| formula | case | method | remark | Arrhenius parameter E_a for the rate constant from the adsorbed state at 250 °C [eV] | log10 of the rate constant from the adsorbed state in s⁻¹ at 250 °C | base-10 logarithm of the reverse rate coefficient in s⁻¹ at 250 °C | log10 of the first-order rate constant for desorption of the gaseous product in s⁻¹ at 250 °C | log10 γ (γ = reaction probability per collision) at 250 °C |
|---|---|---|---|---|---|---|---|---|
| model SiOCH: methylated a-SiO2, 2.8 Si-CH3 nm⁻², 1.4 OH nm⁻² | reaction O-H* + Ta(NtBu)(NMe2)3 → O-Ta(NtBu)(NMe2)2* + HNMe2 (Ta(NtBu)(NMe2)3 = (tert-butylimido)tris(dimethylamido)tantalum) at a full inhibitor layer of (dimethylamino)trimethylsilane (bound by SiMe3(NMe2) + H* → SiC3H9* + C2H7N; 0.7 per nm²), 1.45 nm² supercell, gas pressure 10 Pa | transition-state theory on optB88-vdW//r2SCAN+rVV10 | not checked against measurements; one patch of a glass that a learned potential made; the slab may have a lower form; with estimated vibrations | 0.55 | 7.3 | 5.5 | 12.8 | -1.1 |